Simulation summary

| compound | symmetry | system | theory | remark | result |
|---|---|---|---|---|---|
| monoclinic Ir4TiHf7 | Cm, #8 | two solute atoms near each other | PET-OMAD-S (machine-learned potential) | doubtful: the cells may differ in a second way, such as a distortion that only some of them made, so their differences needn't come from the stated change | energy change ΔE on forming the pair from isolated defects 0.180 eV |
| monoclinic BiAuPtBaSb | P2_1/m, #11 | (010) facet, 7.2 Å thick layer | GGA-PBEsol | - | vacuum work function 3.9 eV |
| cubic IrMnCrSi | F-43m, #216 | - | r²SCAN | doubtful | total magnetic moment per atom 0.5 μB/atom |
| orthorhombic SnNi5 | Cmmm, #65 | - | PBEsol+DMFT | - | largest long-lived d-shell local moment in the paramagnetic state 0.191 Bohr magnetons; largest instantaneous d-shell magnetic moment 1.012 Bohr magnetons; mass enhancement m*/m 1.804 |
| Hf4CoAg | P4/mmm | - | DFT-LDA | - | density of states N(E) averaged over approximately EF ± 0.2 eV 0.658 states/eV per atom; largest atomic spin magnetic moment 0.000 Bohr magnetons |
| BaRh2Zn2 | I4/mmm | neutral Rh interstitial, 25-atom cell, from the pure elements | r²SCAN | - | formation energy E_f 0.9 eV |
| rhombohedral AlCu4Ni2 | R3m, #160 | (11-20) facet, 6.4 Å thick layer | DFT-LDA | - | calculated electronic band gap 0.0 eV |
| tetragonal Cd2GeSe4 | I-42m, #121 | (101) facet, 15.7 Å thick layer | r²SCAN+rVV10 | doubtful: it includes the strain energy of another functional's geometry | E_surf 0.4 J/m2 |
| orthorhombic Rh2HgPdO6 | Cmmm, #65 | S_O (2-fold site), site fraction 1/18 | rMS-RPBEl | - | density of states N(E) averaged over approximately EF ± 0.4 eV 0.626 states/eV per atom |
| tetragonal Mn2Sc2CSi2 | I4/mmm, #139 | (100) facet, 3.8 Å thick layer | r²SCAN | - | vacuum work function 3.6 eV |
| tetragonal AuZr8 | I4/mmm, #139 | (100) facet, 14.3 Å thick layer | r²SCAN | - | average nearest-neighbor distance ⟨dNN⟩ 3.020 angstrom; slab thickness between the outermost nuclei 12.60 angstrom; shortest nearest-neighbor distance 2.723 angstrom |
| Fe3PtAl4 | P4/mmm | - | GGA-PBEsol | - | cell length a 4.083 angstrom; c 5.799 angstrom |
| ZrIrIn5 | P4/mmm | neutral In vacancy (11-fold site), 28-atom cell, from the pure elements | PET-OMAD-S (machine-learned potential) | - | formation energy E_f 1.0 eV |
| tetragonal VNbB | I4/mmm, #139 | (100) facet, 9.9 Å thick layer | HSE | doubtful: it includes the strain energy of another functional's geometry | E_surf 3.6 J/m2 |
| AuRhLa3 | - | thin (110)-oriented layer, roughly 12 angstroms thick, using the ordered phase's crystallographic axes, outermost lanthanum atoms replaced by cerium | GGA-PBEsol | - | calculated electronic band gap 0.0 eV |
| rhombohedral tin carbide | R-3m, #166 | (11-20) facet, 5.3 Å thick layer | r²SCAN | - | average nearest-neighbor distance ⟨dNN⟩ 1.793 angstrom; slab thickness between the outermost nuclei 4.120 angstrom; shortest nearest-neighbor distance 1.276 angstrom |